First-principles data

| Compound | System | Functional | Remark | Result |
|---|---|---|---|---|
| C-substituted t-phase HfO₂ (space group P42/nmc), 1.56% of anion sites C, 1.56% of O sites vacant for charge compensation | relaxed lattice, Hf₃₂CO₆₂ simulation cell | r2SCAN+rVV10 | the tetragonal cell is distorted, and is tetragonal only on average | effective coordination number of Hf 6.5; mean bond length of Hf 2.131 Å; effective coordination number of O 3.3; mean bond length of O 2.133 Å; effective coordination number of C 4.0; mean bond length of C 2.153 Å |
| monoclinic (P21/c) HfO₂ with S on 1.56% of the anion sites | relaxed lattice, Hf₃₂O₆₃S simulation cell | r2SCAN+rVV10 | - | effective coordination number of Hf 6.7; mean bond length of Hf 2.132 Å; effective coordination number of O 3.4; mean bond length of O 2.131 Å; effective coordination number of S 3.2; mean bond length of S 2.444 Å |
| antipolar orthorhombic Pbca Hf₀.₅Zr₀.₅O₂ | lattice-matched to the polar phase's (101) plane under -3% biaxial strain, own minimum-energy orientation, cation disorder from a single Hf₁₆Zr₁₆O₆₄ SQS | r2SCAN+rVV10 | - | effective coordination number of Hf 6.8; mean bond length of Hf 2.116 Å; effective coordination number of Zr 6.8; mean bond length of Zr 2.127 Å; effective coordination number of O 3.4; mean bond length of O 2.119 Å |
| polar orthorhombic (Pca21) Hf0.5Zr0.5O2 with C on 3.12% of the anion sites and compensating vacancies on 3.12% of the O sites | stress-free, one quasi-random Hf16Zr16C2O60 cell | r2SCAN+rVV10 | - | effective coordination number of Hf 6.6; mean bond length of Hf 2.131 Å; effective coordination number of Zr 6.6; mean bond length of Zr 2.150 Å; effective coordination number of C 3.9; mean bond length of C 2.168 Å |